Simulation summary

pseudomorphic V/TiN(100) with a clean substrate surface, 3 ML thick / r²SCAN+rVV10 / E_vac − E_F 3.82 eV / shortest adlayer–N(substrate) interatomic distance, first adlayer 1.97 angstrom / net atomic charge from Bader analysis, per first-layer atom 0.26 e / surface-layer spin moment per atom, magnitude, from Hirshfeld analysis 0.95 μ_B / top-layer d-band centroid relative to the Fermi energy 0.65 eV
ZnInGaO4 (IGZO) in R3m, beryllium dopant on a zinc site (Be(Zn)) / DD-RSH-CAM (remark: this charge state isn't settled) / distance between Be and its nearest neighbor O in the +4 charge state 1.55 angstrom / Be displacement from the ideal lattice site, charge state +4 0.97 angstrom / distance between Be and its nearest neighbor O in the +3 charge state 1.60 angstrom / Be displacement from the ideal lattice site, charge state +3 0.73 angstrom / distance between Be and its nearest neighbor O in the 0 charge state 1.74 angstrom / Be displacement from the ideal lattice site, charge state 0 0.05 angstrom
reaction of TaO(OH)2–OTaO(OH)2 (model compound for Ta2O5) with HF and the H3O⁺ ion that cleaves the Ta–O linkage in water, explicit solvation by 3 extra waters, 1 molar etchant in preassociated form, bond from metal to entering group formed first / B3LYP-D4/C-PCM (remark: this method missed its lab check; the metal has fewer neighbors than in many solids, so may react far more easily than its film; the metal may hold too few waters; ωB97M-V's barriers on metals are below measured ones; forms with a further bridge, which can be much lower, were left out) / increase in Gibbs energy at 25 °C across the pair of points setting the barrier in ωB97M-V 68.8 kJ mol⁻¹
trigonal yttrium oxide fluoride, carbon dopant on a fluorine site (C(F)), μ_i = μ_i(pure element) for every species / DFT-HSE06 (remark: not checked against measurements) / E_form (E_F at midgap) 10.04 eV / ground-state defect charge for E_F − E_V = E_g/2 3 e / charge-state +3 formation energy (E_F at the VB maximum) 0.10 eV / charge-state +1 formation energy (E_F at the VB maximum) 6.92 eV / charge-state -1 formation energy (E_F at the VB maximum) 14.86 eV / charge-state -2 formation energy (E_F at the VB maximum) 19.31 eV
the gas-phase reaction TaMeF4 → TaMeF3 + F / ωB97M(2)//PBE0-D3(BJ) / bond dissociation enthalpy (BDE) at 298 K 590.5 kJ mol⁻¹
diamond (carbon), substitutional tellurium (Te(C)), defect charge +2, carrier-phonon scattering not included / r²SCAN + T-matrix and Boltzmann transport (remark: this method missed its lab check on dopants that give free carriers) / critical defect concentration for a 10% drop in κ_L at 300 K 1.1e+18 cm^-3 / critical defect concentration for a 50% drop in κ_L at 300 K 1.7e+19 cm^-3
gaseous SiHI, name: iodosilylene / B2GP-PLYP-D3(BJ)//ωB97X-D3(BJ) / vertical ionization potential 8.88 eV / IP_ad 8.64 eV
interstitial Al in amorphous BN with sp²-hybridized bonding, +1 charge state, average over supercells / DD-PBE0 on r²SCAN geometries (remark: not checked against measurements; the glass is a bond-switching model; an electronic state is unsure; may be too low, as a lower state was found; a lower path may be missing) / diffusion barrier for 10 Å of travel starting at the global-minimum site 5.20 eV
gas-phase dissociative electron attachment e⁻ + SiMe3(OCH2CF3) → SiMe2(OCH2CF3) + CH3⁻ / B2GP-PLYP-D3(BJ)//ωB97X-D3(BJ) (remark: not checked against measurements) / thermochemical threshold at 0 K 3.95 eV
polar o-HfO2 with 6.25% of the cations replaced by Ce, epitaxial constraint: polar phase (111), biaxial strain -2%, orientation of lowest energy for this phase, 1 SQS, Hf30Ce2O64 / HSE06 on r²SCAN+rVV10 geometries (remark: not checked against measurements) / total energy difference with respect to the Pca2_1 ferroelectric film -0.5 meV per formula unit
H-terminated Si(001)-(2×1), reaction Si3H8(g) + H* → Si2H5* + SiH4(g) (exchange with a surface group; the molecule's Si atom gives one of its own H atoms to the leaving group, and takes the surface's) at a surface Si atom, 2.36 nm² simulation cell / transition-state theory on ωB97M-V//r²SCAN+rVV10 with a CCSD(T) cluster correction (remark: not checked against measurements) / log rate (base 10, s⁻¹ per free site) with the gas at 1 Torr as the initial state, at 400 °C -8.2 / log rate (base 10, s⁻¹ per free site) with the gas at 1 Torr as the initial state, at 600 °C -6.0 / log rate (base 10, s⁻¹ per free site) with the gas at 1 Torr as the initial state, at 800 °C -4.5 / log rate (base 10, s⁻¹ per free site) with the gas at 1 Torr as the initial state, at 1000 °C -3.5 / log10 of the rate constant in s⁻¹ from the adsorbed state at 400 °C -0.3 / log10 of the rate constant in s⁻¹ from the adsorbed state at 600 °C 2.7
an extra Mo atom in amorphous Ti37Al27C36, relaxed from the largest voids, mean over sites / RPBE on r²SCAN geometries (remark: the same calculation in r2SCAN missed its lab check; a learned potential made the glass; single hops understate the barrier to diffusion) / single-hop diffusion barrier, easiest hop 1.50 eV / solution energy at the saddle point of the lowest-barrier hop, relative to bulk Mo 1.80 eV
reaction Ru(EtCp)(dmpd)* → Ru(CH3C(CH)CHC(CH2)CH3)(EtCp)* + H* on Ru(0001) precovered with 0.6 dmpd per nm², 1.59 nm² cell, dmpd: 2,4-dimethylpentadienyl / RPBE//rev-vdW-DF2 (remark: any barrier to entering the layer is left out) / transition-state level on the energy profile, with the gas-phase reactant as zero 2.77 eV
W on Se's site beside a vacancy of Se across the layer in free-standing monolayer 2H-WSe2 / DFT-HSE06 (remark: such sites, shapes and spins missed their lab check) / N_↑ − N_↓ (q = +2) 0.0 μ_B / N_↑ − N_↓ (q = +1) 1 μ_B / N_↑ − N_↓ (q = 0) 0.0 μ_B / N_↑ − N_↓ (q = -1) 1 μ_B
shorted metal-ferroelectric-metal structure of Pca2_1 ZrO2(001) with O-terminated RuO2(100) as top and bottom electrodes, 8 cation planes thick, rutile RuO2 strained to fit the film, abrupt single-domain model, polarization counted from cubic fluorite, polarity named as it started / PBEsol on r²SCAN+rVV10 geometries (remark: not checked against measurements; the film's middle turned into the tetragonal phase; an electrode reconstructed; sensitive to spin) / out-of-plane electric field E_film (negative if opposed to the polarization P) 0.4 MV/cm
electron-impact dissociative attachment of NbBr3 gas forming NbBr2 and Br⁻ / B2GP-PLYP-D3(BJ)//ωB97X-D3(BJ) (remark: not checked against measurements) / thermochemical threshold at 0 K 0.49 eV
monoclinic Hf0.5Zr0.5O2 of space group P21/c doped with V at a 12.5% cation-site fraction and N at a 6.25% anion-site fraction, cell and ions relaxed to zero stress, single Hf14Zr14V4O60N4 SQS cell / DFT-r2SCAN (remark: not checked against measurements) / min(a_pc, b_pc, c_pc) 5.112 angstrom / middle pseudocubic lattice parameter 5.139 angstrom / longest edge of the pseudocubic cell 5.352 angstrom
PH on the Si-terminated (111) surface of NiSi2 / optB88-vdW//rev-vdW-DF2 (remark: the same calculation in rev-vdW-DF2 missed its lab check) / ΔE_form (ref. PH3(g) and H2(g)) -0.60 eV
PSG with a 1:8 P:Si atomic ratio (modeled as Si32P4O74), reaction P-O + HF → P-F + H-O of one molecule with one P-O bond, product of attack on P bonded to 4 O at one representative 1.55 Å bond, leaving O bonded to 1 P and 1 Si, 147° bond angle at that O / r²SCAN+rVV10 (remark: the glass is a bond-switching model) / r(P_attacked–O_leaving) 3.00 angstrom / distance from the molecule-derived F to the attacked P site 1.55 angstrom / separation between the incoming molecule's F and the transferred H 3.85 angstrom / distance of the transferred hydrogen atom from the leaving oxygen atom 0.98 angstrom
N_i in W(001)/o-Hf0.5Zr0.5O2/W(001), at interface 1, 1.5 Å away from the last atomic plane of the electrode, 7.5×10¹³ cm⁻² / DFT-HSE06 (remark: one site in one model; not checked against measurements) / defect formation energy at the electrode Fermi level, referenced to N2 molecules -2.29 eV
non-crystalline In–Ga–Zn oxide with [In]:[Ga]:[Zn] = 1:1:4, In atom (neighbours O at 2.07, 2.10, 2.12, 2.21, 2.30 and 2.33 Å; nearest metal Zn at 2.97 Å), non-defective cell, melt-quench realization 4 / LAK ΔSCF on r²SCAN geometries (remark: not checked against measurements; a learned potential made the glass) / E_B(In 3d) − ⟨E_B(In 3d, defect-free film)⟩ -0.06 eV
amorphous In2O3, In atom (bonded to 5 O at 2.09 to 2.41 Å), defect-free, quenched sample 2 / r²SCAN with semicore states (remark: such values missed their lab check, which had only other elements; a learned potential made the glass; the sign means little, as η is near 1) / ¹¹⁵In quadrupolar coupling constant C_Q 183 MHz
the reaction MoOCl4* → MoOCl3* + Cl* on Si-terminated Mo5Si3(110) / harmonic transition-state theory on optB88-vdW//rev-vdW-DF2 (remark: the same calculation in rev-vdW-DF2 missed its lab check on barriers; it probably has a faster way to split) / 200 °C forward rate constant, log10(k/s⁻¹) 12.1 / 300 °C forward rate constant, log10(k/s⁻¹) 12.3 / 400 °C forward rate constant, log10(k/s⁻¹) 12.4 / base-10 logarithm of the reactive sticking coefficient at 300 °C 0.0
non-crystalline In–Ga–Zn oxide with [In]:[Ga]:[Zn] = 4:2:3, O atom (neighbours In at 2.12 Å (which has 5 O), In at 2.16 Å (4 O), In at 2.22 Å (6 O), In at 2.47 Å (6 O); 2.79 Å from the defect) at an O vacancy (charge +1; the missing O was bonded to 3 In and 1 Zn; nearest metals Zn at 2.0 Å, In at 2.1 Å, In at 2.6 Å, In at 3.1 Å and Zn at 3.6 Å) / DFT-r2SCAN (remark: a learned potential made the glass; it may ionize in a larger cell; this form is never the stable one in HSE06) / integrated s spin density within the atom's PAW sphere 0.012 electrons / p-electron spin moment of the atom within its PAW sphere 0.061 electrons
atomic hydrogen on the nickel/silicon-terminated (111) face of NiSi precovered with silicon at 10.4 atoms/nm², periodic surface cell of 1.16 square nanometres / rev-vdW-DF2 (remark: this method missed its lab check on clean surfaces) / reaction energy of formation from gaseous H2 -0.68 eV / weakening of adsorption relative to the clean surface (positive if weaker) -0.07 eV
gas-phase dissociation MeCHO → CH3CO + H, parent molecule: acetaldehyde / PBE0-D3(BJ)//ωB97X-D3(BJ) (remark: not checked against measurements) / BDE(0 K) 3.65 eV
GaAs (gallium(III) arsenide), arsenic-site vacancy (V(As)), spin-polarized, total moment 1 μB at charge state 0 and 0 μB at charge state -1 / HISS (remark: one charge is never the lowest (negative U)) / ΔQ in the one-dimensional configuration coordinate diagram (0/-1) 10.94 amu^½ Å / largest single-atom relaxation between charge states 0 and -1 0.95 angstrom
MgO (magnesia), beryllium dopant on a magnesium site (Be(Mg)), neutral, Be relaxed off-center / DFT-HSE06 / on-site force constant of Be along the softest direction 7.9 eV/Å² / middle eigenvalue of the on-site force-constant matrix of Be 12.7 eV/Å² / on-site force constant of Be along the stiffest direction 12.7 eV/Å²
gaseous Hf(MeCp)2Me(OMe)⁺, doublet, cation of: methoxo(methyl)bis(methylcyclopentadienyl)hafnium / ωB97X-D3(BJ) / ZPE correction 8.202 eV
Y-doped wurtzite GaN with Y on 25% of cation sites, cell and ions relaxed to zero stress, single Ga36Y12N48 SQS cell / DFT-r2SCAN (remark: not checked against measurements) / longitudinal acoustic velocity along c (open circuit) 6.82 km s⁻¹
reaction MoO(PhEt)* → MoO* + PhEt* on Mo(321), PhEt: ethylbenzene / optB88-vdW//rev-vdW-DF2 (remark: the same calculation in rev-vdW-DF2 missed its lab check) / E_TS − E_IS, with the adsorbed reactant as initial state 0.62 eV
beta-trisilicon tetranitride, germanium dopant on a nitrogen site (Ge(N)), charge -2, spin 1/2, on the N site with 3 Si at a mean 1.74 Å, about Cs symmetry, nucleus: Si with 3 N at 1.77 to 1.83 Å and 1 Ge at 2.19 Å, with the most spin / DFT-HSE06 (remark: this charge is never the stable one) / spin density integrated over the atom's Voronoi cell 0.318 electrons / PAW-sphere s spin population of the atom 0.039 electrons / atomic p spin population ρ_p (PAW sphere) 0.081 electrons / N_d↑ − N_d↓ in the atom's PAW sphere 0.032 electrons